Calculated properties

SG4 run on B2 YbIn, neutral xenon in an interstitial position, supercell of 32 atoms finished: DOS within ~0.4 eV of EF = 0.474 states/eV per atom
r2SCAN+D3(BJ) run on beta-molybdenum digermanide, indium-on-germanium substitution, substituted fraction x = 1/18 finished: DOS within ~0.4 eV of EF = 0.251 states/eV per atom
r2SCAN run on MnFe6Ga (P-6m2) finished: DOS within ~0.4 eV of EF = 0.669 states/eV per atom, spin polarization around the Fermi energy = -50.67 %, largest local magnetic moment (spin contribution) = 3.825 μ_B
PBEsol run on La₂RhSi₃ (No. 191), neutral interstitial silicon, supercell of 24 atoms finished: DOS within ~0.4 eV of EF = 0.398 states/eV per atom
HSE06 run on Y₆CoSn₂ (No. 157), cadmium-on-tin substitution, substituted fraction x = 1/6 finished: DOS within ~0.4 eV of EF = 0.820 states/eV per atom
r2SCAN run on Al₅N₄As (No. 8), indium-on-aluminum substitution (next to 4 N), substituted fraction x = 1/15 finished: DOS within ~0.4 eV of EF = 0.089 states/eV per atom
PBEsol run on TiTaSi₄ (No. 22) finished: DOS within ~0.4 eV of EF = 0.278 states/eV per atom
HSE06 run on Ca₃LaZn₈ (No. 143), neutral missing zinc atom (site 1 of 4), supercell of 36 atoms finished: DOS within ~0.4 eV of EF = 0.419 states/eV per atom
PBEsol run on PdNi₂Ge₄ (No. 166), iron-on-nickel substitution, substituted fraction x = 1/8 finished: DOS within ~0.4 eV of EF = 0.391 states/eV per atom
r2SCAN run on B6N3P2As (P3m1), neutral N vacancy (site 3 of 3), 48-atom cell finished: DOS within ~0.4 eV of EF = 0.073 states/eV per atom
vdW-DF2 run on ZrClBr2 (Cmcm) (remark: doubtful: the cell's symmetry or starting geometry may have kept it from a lower structure) finished: DOS within ~0.4 eV of EF = 0.846 states/eV per atom
r2SCAN run on Pt₂Al (No. 62), manganese-on-platinum substitution (site 1 of 2), substituted fraction x = 1/16 finished: DOS within ~0.4 eV of EF = 0.318 states/eV per atom, spin polarization around the Fermi energy = 0.68 %, net magnetic moment of the simulation cell (spin only) = 4.492 μ_B, largest local magnetic moment (spin contribution) = 4.116 μ_B
r2SCAN run on TaRh2Zn (I4/mmm), Ga substituting for Zn, 1 in 8 finished: DOS within ~0.4 eV of EF = 0.317 states/eV per atom
rev-vdW-DF2 run on ordered BaAg₂Ga₁.₅Al₀.₅ (No. 21), cadmium-on-silver substitution (site 1 of 3), substituted fraction x = 1/12 finished: DOS within ~0.4 eV of EF = 0.572 states/eV per atom
PBEsol run on MgSnS₂ (No. 47), neutral missing sulfur atom (next to 6 Mg), supercell of 24 atoms finished: DOS within ~0.4 eV of EF = 0.098 states/eV per atom
SOGGA run on Zr₄IrPt₃Ga₂Al₂ (No. 44) finished: DOS within ~0.4 eV of EF = 0.694 states/eV per atom
mBEEF run on MgHfCuZn (No. 216), neutral missing magnesium atom, supercell of 32 atoms finished: DOS within ~0.4 eV of EF = 0.388 states/eV per atom
r2SCAN-L run on ordered Hf₀.₅Zr₀.₅Fe₂ (No. 216), neutral missing zirconium atom, supercell of 24 atoms finished: DOS within ~0.4 eV of EF = 0.767 states/eV per atom, spin polarization around the Fermi energy = -11.23 %, net magnetic moment of the simulation cell (spin only) = 26.36 μ_B, largest local magnetic moment (spin contribution) = 2.235 μ_B
HSE12s run on Cd2SnSiAs4 (I-42m), neutral Cu interstitial, 32-atom cell finished: DOS within ~0.4 eV of EF = 0.121 states/eV per atom
LDA run on CaTi₂O₄ (No. 63), scandium-on-calcium substitution, substituted fraction x = 1/6 finished: DOS within ~0.4 eV of EF = 0.459 states/eV per atom
BEEF-vdW run on YOs₃B₂ (No. 191), neutral osmium antisite on the yttrium site, supercell of 36 atoms finished: DOS within ~0.4 eV of EF = 0.569 states/eV per atom
r2SCAN run on Zn₂Ga (No. 139), germanium-on-gallium substitution, substituted fraction x = 1/9 (remark: doubtful: the cells may differ in a second way, such as a distortion that only some of them made, so their differences needn't come from the stated change) finished: DOS within ~0.4 eV of EF = 0.236 states/eV per atom
HSE06 run on Zr₆VSb₂ (No. 157), neutral missing zirconium atom (11-fold site), supercell of 27 atoms (remark: doubtful: the average over energy may be far from the value at the Fermi level itself, and can even change the other way) finished: DOS within ~0.4 eV of EF = 0.637 states/eV per atom
TASK run on MnFe₃ (No. 194), ruthenium-on-iron substitution, substituted fraction x = 1/18 finished: DOS within ~0.4 eV of EF = 0.845 states/eV per atom, spin polarization around the Fermi energy = -51.92 %, net magnetic moment of the simulation cell (spin only) = 66.99 μ_B, largest local magnetic moment (spin contribution) = 3.355 μ_B
r2SCAN+D3(BJ) run on Pd6SnBi2 (Cm) finished: DOS within ~0.4 eV of EF = 0.360 states/eV per atom
HSE06 run on diniobium carbide (Nb₂C) (No. 60), molybdenum-on-niobium substitution, substituted fraction x = 1/16 finished: DOS within ~0.4 eV of EF = 0.299 states/eV per atom
vdW-DF3-opt2 run on CaPtP (No. 187), silver-on-platinum substitution, 25% Ag-doped finished: DOS within ~0.4 eV of EF = 0.361 states/eV per atom
LDA run on Ni2Ge (P63/mmc), Be substituting for Ni (14-fold site), 1 in 24 finished: DOS within ~0.4 eV of EF = 0.538 states/eV per atom
BEEF-vdW run on La₂NTe (No. 66) finished: DOS within ~0.4 eV of EF = 0.547 states/eV per atom
r2SCAN+D3(BJ) run on Pt₂CuAl (No. 123), cadmium-on-copper substitution, substituted fraction x = 1/8 finished: DOS within ~0.4 eV of EF = 0.195 states/eV per atom
PBEsol+SOC run on Y₂TiInN (No. 123), vanadium-on-titanium substitution, 25% V-doped finished: DOS within ~0.4 eV of EF = 0.657 states/eV per atom, net magnetic moment of the simulation cell (spin only) = 5.475 μ_B, largest local magnetic moment (spin contribution) = 1.814 μ_B, maximum on-site orbital magnetic moment (absolute value) = 0.036 μ_B
HSE06 run on NbSn (No. 63) finished: DOS within ~0.4 eV of EF = 0.419 states/eV per atom